Computed values

| Compound | System | Theory | Remark | Classical thermal barrier for electron capture from the 1D configuration-coordinate model, starting charge state +4 [eV] | Classical hole-capture energy barrier from the crossing of the configuration-coordinate curves, initial charge +3 [eV] |
|---|---|---|---|---|---|
| β-SiC | native silicon interstitial, spin magnetic moments of 0 and 1 μB in charge states +4 and +3, respectively | DD-r2SCAN | from an extrapolated curve; such barriers missed their lab check, and real ones can be far lower | 1.31 | 1.62 |